Computed values

Within r²SCAN+rVV10, the (100) surface of Ca-Mg-Ni compound Ca₂MgNi₂ (Immm) (d_slab = 12.4 Å) is found to have a workfunction of 3.18 eV.